Computed values

r²SCAN+rVV10 run on As1 Ga1 O6 Zn2 in Cmcm finished: density = 5.74 g/cm³, cohesive energy = 4.37 eV/atom
r²SCAN run on N5 Ta1 V4 in P6̄m2 finished: density = 8.39 g/cm³, energy above competing phases = 50 meV/atom, cohesive energy = 6.35 eV/atom, states at Fermi level = 0.09 per eV per atom
r²SCAN run on Mo1 V2 W1 in F4̄3m finished: density = 10.95 g/cm³, energy above competing phases = 18 meV/atom, cohesive energy = 5.83 eV/atom, states at Fermi level = 0.89 per eV per atom
r²SCAN run on Ca2 N4 Ti1 V1 in R3̄m finished: density = 4.36 g/cm³, energy above competing phases = 148 meV/atom, cohesive energy = 5.48 eV/atom, states at Fermi level = 0.09 per eV per atom
r²SCAN+rVV10 run on Hg1 Mg2 O3 in P1̄ finished: density = 6.80 g/cm³, energy above competing phases = 54 meV/atom, cohesive energy = 4.27 eV/atom
r²SCAN+rVV10 run on Bi2 Se5 Si1 in R3̄m finished: density = 6.25 g/cm³, energy above competing phases = 249 meV/atom, cohesive energy = 3.14 eV/atom, states at Fermi level = 0.13 per eV per atom
r²SCAN run on B4 Ce1 Co1 in Cmmm finished: density = 6.71 g/cm³, energy above competing phases = 71 meV/atom, cohesive energy = 6.10 eV/atom, states at Fermi level = 0.32 per eV per atom
r²SCAN+U+rVV10 run on Bi2NiHfO6 in P21/m finished: density = 9.84 g/cm³, energy above competing phases = 41 meV/atom
r²SCAN run on Ga1 N3 Zn3 in Cm finished: density = 6.21 g/cm³, cohesive energy = 3.18 eV/atom
r²SCAN run on La4 Li1 O10 Sc1 Ti1 in P2₁ finished: density = 5.97 g/cm³, energy above competing phases = 23 meV/atom, cohesive energy = 6.76 eV/atom
r²SCAN+rVV10 run on Ir2 O7 V1 in Cc finished: density = 8.76 g/cm³, energy above competing phases = 25 meV/atom, cohesive energy = 5.46 eV/atom, states at Fermi level = 0.31 per eV per atom
r²SCAN run on Ba3IrO6 in P63/mmc finished: density = 6.46 g/cm³, cohesive energy = 5.19 eV/atom